Calculated properties

the short-circuited Ru(0001)/Pca2_1-Hf₀.₅Zr₀.₅O₂(111)/Ru(0001) heterostructure (6 cation planes thick, ordered alloy, hcp Ru strained to fit the film, abrupt single-domain model, polarization counted from cubic fluorite, with 1/2 N added for each outermost cation at its top interface) was studied in r²SCAN+rVV10 (remark: not checked against measurements), where its polarisation-induced change in mean electron barrier Δφn (both interfaces, up state minus down state) equals -0.06 eV, its energy of the up-polarized state relative to the down-polarized state equals -0.47 J m⁻² and its voltage on the top electrode that equalizes the depths of the two ferroelectric wells, to first order equals 0.69 V.

a wurtzite-phase Al₀.₆₇Sc₀.₃₃N(0001) layer between two platinum (111) contacts held at the same potential (8 cation planes thick, ordered alloy with zigzag chains of the rarer cation, fcc Pt strained to fit the film, abrupt single-domain model, with 1/3 N removed and 1/3 O added for each outermost cation at its top interface) was studied in PBEsol on r²SCAN+rVV10 geometries (remark: not checked against measurements), where its polarisation-induced change in mean electron barrier Δφn (both interfaces, up state minus down state) equals -0.44 eV and its energy of the up-polarized state relative to the down-polarized state equals -0.04 J m⁻².

a wurtzite-phase Al₀.₆₇Sc₀.₃₃N(0001) layer between two aluminum (111) contacts held at the same potential (8 cation planes thick, ordered alloy with zigzag chains of the rarer cation, fcc Al strained to fit the film, abrupt single-domain model, with 2/3 N added for each outermost cation at its top interface) was studied in RPBE on r²SCAN+rVV10 geometries (remark: not checked against measurements; an electrode reconstructed), where its polarisation-induced change in mean electron barrier Δφn (both interfaces, up state minus down state) equals -0.04 eV and its energy of the up-polarized state relative to the down-polarized state equals -0.03 J m⁻².

the short-circuited W(110)/Pca2_1-Hf₀.₅Zr₀.₅O₂(001)/W(110) heterostructure (8 cation planes thick, ordered alloy, bcc W strained to fit the film, abrupt single-domain model, polarization counted from cubic fluorite, with 1/2 N added for each outermost cation at its top interface) was studied in PBEsol on r²SCAN+rVV10 geometries (remark: not checked against measurements), where its polarisation-induced change in mean electron barrier Δφn (both interfaces, up state minus down state) equals -0.11 eV and its energy of the up-polarized state relative to the down-polarized state equals -0.01 J m⁻².

Within r²SCAN+rVV10, the short-circuited Mo(110)/Pca2_1-Hf₀.₅Zr₀.₅O₂(001)/Mo(110) heterostructure (8 cation planes thick, ordered alloy, bcc Mo strained to fit the film, abrupt single-domain model, polarization counted from cubic fluorite, with 1/2 O added and 1/2 H added for each outermost cation at its top interface) (remark: not checked against measurements) is found to have a polarisation-induced change in mean electron barrier Δφn (both interfaces, up state minus down state) of -0.07 eV, an energy of the up-polarized state relative to the down-polarized state of -0.03 J m⁻² and a voltage on the top electrode that equalizes the depths of the two ferroelectric wells, to first order of 0.03 V.